Simulation summary

When Al2In3GaN6 (Cm) is calculated with PET-MAD-S 1.6 (machine-learned potential), the V/N is 12.9 Å3/atom. We ran r2SCAN on an ultrathin sheet of rhombohedral dibismuth triselenide (R-3m) (3 layers) and found that its electron affinity is 5.04 eV. When the (0001) surface of Au2InGa2 (P63/mmc) (6.4 Å film) is calculated with SevenNet-l3i5 (machine-learned potential), the specific surface energy is 0.60 J/m2. We ran PBEsol on AlBN2(010) surface (Cm) (8.1 Å film) and found that its specific surface energy is 1.51 J/m2. We ran PBEsol on a germanium-for-antimony substitution (site 5 of 6) in ordered Ga0.5Al0.5Sb (P3m1) (1 in 18) and found that its length of lattice vector a is 4.304 Å, its c lattice constant is 21.38 Å, its mean dopant–neighbour distance over the 4 closest atoms is 2.465 Å and its atomic volume change ΔΩ/Ω0 is -1.216 %. We ran HSE06 on the (100) surface of BaSrTiO4 (I4mm) (9.8 Å film) and found that its electron affinity is 1.49 eV. We ran PBE on the (100) surface of ZrTiGeSi3 (C2) (4.3 Å film) and found that its work function φ is 3.83 eV. When CaZn5 (P6/mmm) is calculated with PBEsol, the V/N is 16.8 Å3/atom.